Simulation summary

Calculations on Co substituting for Si at the coincidence interface of B20 CoSi(001) with Ta-terminated WC-type TaN(0001) (8:21 surface-cell coincidence at 0° rotation, TaN strained by -0.5% and -1.5%, one antisite atom per 1.54 nm²) with DFT-r2SCAN (remark: not checked against measurements; an idealized interface, with no sites tried inside the TaN; the host has moments that may be an artifact; the interface was relaxed in a higher electronic state; the conductor would break within itself first) yield a surface segregation energy E_seg^surf relative to the antisite in bulk CoSi, antisite on the CoSi fracture surface (negative if bound) of -0.49 eV.